Calculated properties

TaW2N3 in R32, +2% biaxial strain in the (0001) plane by r²SCAN => DOS near EF (about ±0.2 eV) 0.463 states/eV per atom, E_strained − E_unstrained 16.96 meV per atom, average of the two in-plane principal stresses (tension taken as positive) 12.63 GPa
tetragonal SrFe2P2 in I4/mmm by SevenNet-0 (machine-learned potential) => E_form -0.88 eV per atom
orthorhombic CoW in Pmma by GGA-PBEsol => calculated energy gap 0.00 eV
rhombohedral In5Al2N7 in R-3m by PET-MAD-S 1.6 (machine-learned potential) => E_form -0.27 eV per atom
Zr2NbHfSi4 in Pm by SCAN => volume per atom 16.8 Å³ per atom
tetragonal HfCd in P4/nmm by GGA-PBE => product of resistivity and electron mean free path in the ab plane 14.16 10⁻¹⁶ Ω m², ρλ along the c-axis 19.17 10⁻¹⁶ Ω m²
Hf2ZrNiSi4 in Pm by MACE-MPA-0 (machine-learned potential) => lowest Γ-point phonon frequency excluding acoustic modes (imaginary reported as negative) 85.89 cm⁻¹
CuSO3 in P21/m by PBE+D3(BJ) => mean first-shell distance at the Cu site 1.922 Å